First-principles data

rhombohedral Na2BiSbO6 (#146), +1% isotropic strain within the (0001) plane
functional: PBE+D3(BJ)
CBM effective mass: 0.41 m0

rhombohedral IrCo3Si4 (#146), -1% isotropic strain within the (0001) plane
functional: PW91
calculated energy gap: 0.0 eV